DFT results

Compound & Space group & System & Functional & Remark & Result \\
\hline
Mn$_6$FeCo & No. 123 & copper at the cobalt position, substituted fraction x = 1/4 & DFT (PBEsol) & doubtful & length of lattice vector a 4.930 Å; c 3.458 Å; mean distance between the dopant and its 12 nearest neighbours 2.485 Å; atomic volume change ΔΩ/Ω$_0$ 0.507 % \\
Ba$_2$InGa$_3$Ge$_4$ & No. 115 & - & r2SCAN meta-GGA & - & length of lattice vector a 4.876 Å; c 10.11 Å \\
hexagonal GST-147 & - & phosphorus at the antimony position (site 2 of 2), substituted fraction x = 1/12 & r2SCAN+rVV10 & - & length of lattice vector a 4.255 Å; c 23.86 Å; mean distance between the dopant and its 6 nearest neighbours 2.951 Å; atomic volume change ΔΩ/Ω$_0$ -0.844 % \\
HfZrSeTe$_3$ & No. 1 & - & r2SCAN+D3(BJ) & - & length of lattice vector a 3.928 Å; b-axis lattice constant 6.801 Å; c 7.737 Å; calculated density 6.819 g cm⁻³; mean nearest-neighbour (NN) spacing 2.775 Å; average nearest-neighbor distance around Hf (CN = 6) 2.842 Å \\
ZrTiCSe & No. 186 & - & r2SCAN meta-GGA & - & length of lattice vector a 3.380 Å; c 12.11 Å \\
RaCd$_2$P$_2$ & No. 164 & germanium at the phosphorus position, substituted fraction x = 1/12 & r2SCAN meta-GGA & - & length of lattice vector a 4.460 Å; c 7.835 Å; mean distance between the dopant and its 4 nearest neighbours 2.723 Å; atomic volume change ΔΩ/Ω$_0$ 0.756 % \\
Nb8Pd & I4/mmm & - & r2SCAN meta-GGA & - & length of lattice vector a 9.732 Å; c 3.355 Å; calculated density 8.881 g cm⁻³; mean nearest-neighbour (NN) spacing 2.829 Å; average nearest-neighbor distance around Nb (CN = 8) 2.841 Å \\
Ti3NSe & Cmcm & - & r2SCAN meta-GGA & - & length of lattice vector a 3.240 Å; b-axis lattice constant 10.58 Å; c 7.816 Å; calculated density 5.864 g cm⁻³; mean nearest-neighbour (NN) spacing 2.184 Å; minimum atomic pair distance r$_{min}$ 2.025 Å \\